| compound | space group | system | theory | result | expt. |
|---|---|---|---|---|---|
| Co<sub>2</sub>PtTe<sub>6</sub> | P-31m, no. 162 | (10-10) face, 11.6 Å film | PBEsol | vacuum work function 4.89 eV | - |
| Zr<sub>6</sub>FeAs<sub>2</sub> | P-62m, no. 189 | - | HSE06 | cell volume per atom 19.2 Å³/atom | - |
| Zn<sub>2</sub>STe | R3m, no. 160 | - | HSE06 | calculated largest E<sub>g</sub> near the Fermi energy 1.267 eV; calculated HOMO-LUMO gap 1.267 eV | ZnS0.5Te0.5 (alloy): band gap 2.36 eV |
| Mg<sub>5</sub>BeNiO<sub>8</sub> | Immm, no. 71 | - | AK13 | average ε<sub>∞</sub> 3.529; static refractive index n(0) averaged over directions 1.879 | - |